DFT results

1. zinc-blende GaAs (F-43m), Mn on Ga's site, charge 0, spin 2, about C3v symmetry, nucleus: As with 4 Ga at 2.45 to 2.46 Å, 6.2 Å from the atom with the most spin, mean of 3 alike: PBEsol on HSE06 geometries arsenic-75 quadrupolar coupling constant C_Q 5.64 MHz, integrated spin magnetization in the atom's Voronoi volume -0.014 electrons
2. wurtzite GaN (P6_3mc, #186), Zn–As defect pair (Zn_{Ga}–As_{N}), charge 0, spin 1/2, about Cs symmetry, nucleus: As with 3 Ga at 2.28 to 2.29 Å and 1 Zn at 2.37 Å, part of the defect and with the most spin: DD-PBE0 on HSE06 geometries arsenic-75 quadrupolar coupling constant C_Q 212 MHz, integrated spin magnetization in the atom's Voronoi volume 0.456 electrons